When Be2GeO4 (space group Pnnm) is calculated with r2SCAN meta-GGA, the bulk modulus is 225 GPa.

When Pt2TiZr3N (space group Fd-3m, #227) is calculated with r2SCAN meta-GGA, the shear elastic modulus is 92 GPa and the Young's modulus is 238 GPa.